DFT results

1. L12 Fe3Pt (Pm-3m), +3% biaxial strain in the (111) plane, other dimensions held: DFT (r2SCAN) average distance from each atom to its closest neighbor 2.675 Å, minimum first-shell coordination distance d_min of Fe 2.675 Å, longest center-to-vertex distance in the Fe coordination polyhedron 2.727 Å
2. scandium zirconium silicide (ScZrSi4) (F-43m, cubic): DFT (LDA) V/N 14.8 Å³/atom
3. titanium silicide (TiSi) (P4/mmm, tetragonal), constrained to the TiAl lattice: DFT (LDA) avg. Fermi velocity v_F 4.504 10⁵ m/s
4. lithium copper sulfide (LiCuS) (P63/mmc, hexagonal): RPA@r2SCAN E_form -0.87 eV/atom
5. BaCu2Al intermetallic (R-3m, rhombohedral): PBEsol+D3(BJ) E_form -0.12 eV/atom
6. AuInAg2 intermetallic (P4/mmm, tetragonal): DFT (r2SCAN) mass per unit volume 11.68 g/cc, average distance from each atom to its closest neighbor 2.906 Å, a-axis length 3.098 Å, cell parameter along the c axis 7.815 Å, Ag-site bond length averaged over the 13 nearest neighbours 3.047 Å
7. aluminum indium arsenide (Al3InAs4) (P-43m, cubic), external pressure of 3 GPa: DFT (LDA) V/N 22.6 Å³/atom
8. NbMoIr2Al4 (P-4m2): DFT (r2SCAN) V/N 15.2 Å³/atom
9. ZrGeO4 (Cmmm), -0.75% uniaxial strain along [100]: PBEsol on HSE06 bands+SOC direction-averaged μ_e at 300 K 190.7 cm²/(V s), μ_n (∥ stress, 300 K) 191.2 cm²/(V s), mean transverse electron mobility (⊥ to the loading axis, 300 K) 190.4 cm²/(V s)
10. Ga4N3P (Pm, monoclinic), constrained to the Al4N3P lattice: DFT (r2SCAN) (remark: without LO-TO splitting) top zone-centre optical mode 691 1/cm
11. Sn3Ge5 (Cm): DFT (r2SCAN) (remark: without LO-TO splitting) top zone-centre optical mode 262 1/cm
12. V3Pb (Cmcm), on the lattice of Ti3Pb: DFT (r2SCAN) (remark: without LO-TO splitting) top zone-centre optical mode 274 1/cm
13. MgTiCuZn (F-43m), at 20 GPa: hybrid DFT (HSE06) calculated E_gap 0.00 eV
14. LuTaO4 (I41/a): HSE06+BSE (remark: doubtful) binding energy E_bind of the lowest momentum-direct exciton 0.828 eV, first bright exciton energy E_X 5.513 eV, BSE refractive index at 589 nm 2.179
15. rubidium yttrium thallium selenide (RbY2TlSe4) (P-6m2, hexagonal): PET-MAD-S 1.6 (machine-learned potential) E_form -1.84 eV/atom
16. barium palladium oxide (BaPdO3) (P63mc, hexagonal): DSH calculated direct band gap 4.969 eV
17. zirconium cobalt nickel silicide (ZrCoNiSi2) (I-4m2, tetragonal): hybrid DFT (HSE06) calculated E_gap 0.00 eV
18. TaWMo2C4 (Pmm2): DFT (r2SCAN) V/N 10.6 Å³/atom
19. indium sulfide (In3S2) (R-3m, rhombohedral): r2SCAN+SOC calculated E_gap 0.00 eV
20. HfIr2Ga intermetallic (I4/mmm, tetragonal): DFT (PBEsol) average DOS within approximately ±0.2 eV of the Fermi level 0.226 states/eV per atom, avg. Fermi velocity v_F 8.745 10⁵ m/s, VRH shear modulus G 94.05 GPa, VRH-averaged elastic modulus E 249.4 GPa, elastic constant C11 311.3 GPa, elastic constant C12 208.8 GPa
21. Hf2VSe4Te2 (P3m1, trigonal): rVV10 bulk elastic modulus 33 GPa
22. barium aluminum selenide (Ba2Al2Se5) (P-3m1, trigonal): SCAN electron effective mass m* 0.52 m₀
23. MgPtIn (F-43m): DFT (PBEsol) resistivity ρ at 300 K 6.4 μΩ·cm
24. Ni6SnAs (P4/mmm): DFT (PBEsol) elastic constant C33 288.0 GPa, elastic constant C44 93.75 GPa, ν_H 0.326, aggregate compressional wave velocity V_P 5.634 km/s, speed of sound (shear waves, polycrystal) 2.860 km/s, θ_D from elastic constants 419.9 K